DFT results

Within r2SCAN meta-GGA, the (100) surface of Cu3TaTe4 (P-43m) is found to have a surface energy σ of 0.40 J m⁻².

Within r2SCAN meta-GGA, the (100) surface of Fe2CoAs2P4 (Pbca) (no spin) is found to have a surface energy σ of 1.02 J m⁻².

The (001) surface of ScNbO4 (P21) was studied in r2SCAN meta-GGA, where its surface energy σ equals 1.22 J m⁻².

Within r2SCAN meta-GGA, the (01-11) surface of chromium titanium niobium oxide CrTiNbO6 (P3, #143) is found to have a surface energy σ of 1.20 J m⁻².

Within r2SCAN meta-GGA, the (110) surface of LiCaCuSiS4 (Pc) is found to have a surface energy σ of 0.39 J m⁻².

The (10-1) surface of indium zirconium selenide In2ZrSe3 (P21/m, #11) was studied in r2SCAN+rVV10, where its surface energy σ equals 0.21 J m⁻².

Within r2SCAN meta-GGA, the (001) surface of Cu2CdGeSeS3 (Cm) (remark: may be polar) is found to have a surface energy σ of 0.97 J m⁻².

Within r2SCAN meta-GGA, the (11-26) surface of silver magnesium indium sulfide Ag3Mg2In3S8 (R-3m, #166) (remark: perhaps lowered by a distortion) is found to have a surface energy σ of 0.48 J m⁻².

Within r2SCAN meta-GGA, the (10-1) surface of BaSnP2S6 (P21) is found to have a surface energy σ of 0.18 J m⁻².

Within r2SCAN meta-GGA, the (010) surface of lithium hafnium nitride LiHf2N3 (Immm, #71) is found to have a surface energy σ of 1.36 J m⁻².

The (10-1) surface of strontium indium gallium arsenide Sr3In4Ga2As6 (P2/m, #10) was studied in r2SCAN meta-GGA, where its surface energy σ equals 0.77 J m⁻².

The (11-20) surface of barium strontium vanadium oxide BaSrV2O6 (P63/mmc, #194) was studied in r2SCAN meta-GGA, where its surface energy σ equals 0.84 J m⁻².

Within r2SCAN+rVV10, the (100) surface of ZnCN2 (I-4m2) is found to have a surface energy σ of 0.67 J m⁻².

the K3BaMg8Ga3F24(211) surface (Pm-3m, #221) was studied in r2SCAN meta-GGA, where its surface energy σ equals 0.82 J m⁻².

Within r2SCAN meta-GGA, the (13-1) surface of K3Pb5ThF17 (Pm) is found to have a surface energy σ of 0.38 J m⁻².

Within r2SCAN+rVV10, the (101) surface of Cs4Te3SeS2 (P1) is found to have a surface energy σ of 0.25 J m⁻².